## (101) face of α-cristobalite SiO₂ bearing 2.4 –OSi(CH3)3 and 2.4 –OH groups per square nanometer, those unreacted O-H bonds that were held in place (2 per cell) around the step O-H* + HfCl4 → O-HfCl3* + HCl, A_cell = 1.6 nm²
finite-field PBEsol results
remark: not checked against measurements; one of several forms of this termination; the product may have lower forms; each bond is taken as a local mode
integrated molar absorption coefficient summed over their IR stretching bands (after the step, field normal to the surface): 11 km/mol